- Sc4PdGa3 [P4/mmm], (110) surface, 4.7 Å film: r²SCAN E_surf 1.31 J/m^2
- BaCaZnSb2 [Cmc2_1], Te at the Sb position (8-fold site), substituted fraction x = 1/12: r²SCAN unit-cell edge length a 4.688 Å, unit-cell edge length b 18.32 Å, unit-cell parameter c 7.393 Å, average nearest-neighbor distance at the 8-coordinate dopant site 3.312 Å, relative change in volume per atom 0.259 %
- B-Ta2O5 [C2/c], Mn substituting for Ta, 1 in 8: HSE06 theoretical gap between the highest occupied and lowest unoccupied levels 1.857 eV, total spin magnetic moment of the cell 2 μB, max. atomic spin moment m_s 2.583 μB
- Hf2Pt3Pd, thin (110)-oriented layer, t ≈ 7 Å, outermost Pd atoms replaced with Rh: r²SCAN average DOS within approximately ±0.2 eV of the Fermi level 0.695 states/eV per atom
- VGeO4 [I4_1md], (110) facet, slab thickness = 6.6 Å: r²SCAN E_surf 1.15 J/m^2
- Hf4Zr4CN7 [Cm]: r²SCAN unit-cell edge length a 5.598 Å, unit-cell edge length b 3.232 Å, unit-cell parameter c 21.24 Å
- NbPt3Al2 [P4/mmm], (101) facet, slab thickness = 10.9 Å: HSE06 (remark: doubtful: it includes the strain energy of another functional's geometry) E_surf 2.03 J/m^2
- Sc3C [R-3m], (11-20) surface, 6.5 Å film: HISS (remark: doubtful: it includes the strain energy of another functional's geometry) E_surf 1.56 J/m^2
- Sc2HfIr2 [P-3m1], neutral Hf on the Ir site, 45-atom host supercell, chemical potentials taken from the elemental phases: rev-vdW-DF2 (remark: doubtful: it includes the strain energy of another functional's geometry) defect formation enthalpy ΔH_f 4.55 eV
- Sc6MnGa5 [Immm]: PBEsol average DOS within approximately ±0.4 eV of the Fermi level 0.426 states/eV per atom, shear modulus (VRH average) 49.69 GPa, modulus of elasticity (Hill average) 126.7 GPa, polycrystalline Poisson's ratio ν (Hill average) 0.275, longitudinal wave speed c_L in a polycrystal 5.486 km/s, polycrystalline shear wave velocity 3.055 km/s
- ordered W0.5Mo0.5O2 [P-6m2], neutral O vacancy (next to 3 Mo), biaxially strained by +2% in the (0001) plane, supercell of 24 atoms, pure-element chemical potentials: rev-vdW-DF2 defect formation enthalpy ΔH_f 4.68 eV
- HfTiNb2Ge2 [I4mm]: HSE06 theoretical VBM–CBM gap 0.00 eV